## tetragonal Bi2K2O2SSe in P4mm, tetragonal
rev-vdW-DF2 results
mean electron effective mass: 0.24 electron masses

## trigonal Ba2Cl2Te in P-3m1, trigonal
WC results
mean electron effective mass: 0.57 electron masses

## trigonal ordered Pb2GeSe0.5Te2.5 in P3m1, trigonal
r²SCAN results
mean electron effective mass: 0.20 electron masses

## orthorhombic ordered Ga0.5Al0.5BAs2 in Amm2, orthorhombic
GGA-PBEsol results
remark: doubtful
mean electron effective mass: 0.27 electron masses

## rhombohedral Bi2HfMgO6 in R3, rhombohedral
SCAN results
mean electron effective mass: 0.62 electron masses

## monoclinic Pb6SeTe5 in C2/m, monoclinic
r²SCAN results
remark: doubtful
mean electron effective mass: 0.15 electron masses

## rhombohedral ordered In0.5Ga0.5AlO3 in R3m, rhombohedral
AM05 results
mean electron effective mass: 0.30 electron masses

## BaAg2GeS2Te2 in C2
r2SCAN+SOC results
mean electron effective mass: 0.57 electron masses